Calculated properties

Compound  Space group  Case  Theory  Remark  Result  expt.
NiFe  P-6m2, hexagonal  (11-20)-oriented surface, slab thickness = 7.4 Å  EAM (force field)  -  surface energy 1.8 J/m2  -
In4P2AsSb  R3m, rhombohedral  Al_In (next to 3 P and 1 Sb), 1-in-16 replacement  MACE-MPA-0 (machine-learned potential)  -  substitution energy -0.3 eV  -
NiSnO2Cl2  Pmm2, orthorhombic  V_Cl (q = 0) (next to 2 Ni), 24 atoms per supercell  rev-vdW-DF2  -  net spin moment of the cell 7.003 μB; largest spin moment on one atom 1.487 μB  -
AlB2  P6/mmm, hexagonal  Hg_Al, 1-in-8 replacement  r²SCAN  -  density of states within about 0.4 eV of the Fermi level 0.144 states/eV per atom  -
Ta2W2GeSi7  Imm2, orthorhombic  V_Si (q = 0) (site 4 of 7), 24-atom cell, chemical potentials of the pure elements  optB88-vdW  doubtful: it includes the strain energy of another functional's geometry  formation energy 2.5 eV  -
VCoAg  Imm2, orthorhombic  -  LDA  doubtful  density of states within about 0.2 eV of the Fermi level 1.040 states/eV per atom; mean Fermi velocity 1.784 10⁵ m/s  -
LiNbO3  C2/c, monoclinic  -  PBE0@PBE  -  computed band gap 6.3 eV  LiNbO3 (trigonal, R3c): band gap 4.0 eV
GeSiCSn  P3m1, trigonal  (11-20)-oriented surface, slab thickness = 7.4 Å  rev-vdW-DF2  -  ionization energy 4.7 eV  -
B33 ZrNi  -  (0 1 0)-oriented surface, slab thickness = 14.8 Å  LDA  -  density of states within about 0.2 eV of the Fermi level 0.882 states/eV per atom  -
InAlP2  P3m1, trigonal  V_Al (q = 0) (site 1 of 2), 32 atoms per supercell  PBE+D4  doubtful: the moment doesn't fit the electron count, so bands are partly filled on this k-mesh  net spin moment of the cell 1.556 μB; largest spin moment on one atom 0.222 μB  -
TiW  Cmmm, orthorhombic  V_W (q = 0), 32-atom host supercell, W-rich regime  PET-MAD-S 1.6 (machine-learned potential)  -  formation energy 3.5 eV  -
In2Al3P5  Imm2  (100) surface, 4.0 Å film  HSE  -  ionization energy 6.3 eV  -
Ti2CuAl  Pmmm, orthorhombic  -  rev-vdW-DF2  -  formation energy -0.2 eV/atom  -
SbBr3  C2/m, monoclinic  -  HSE  -  computed smallest direct gap 2.847 eV  -
SiGe  P6_3mc, hexagonal  (10-10)-oriented surface, H-terminated 6.8 Å slab  HSE06@PBE  -  computed band gap 1.7 eV  Si0.5Ge0.5 (alloy, amorphous): optical gap 1.45 eV (film, hydrogenated a-Si,Ge:H, about 50 at.% Ge, glow discharge, Tauc plot)
In7AlN8  P-42m  -  PET-OMat-S (machine-learned potential)  -  bulk modulus 127 GPa  -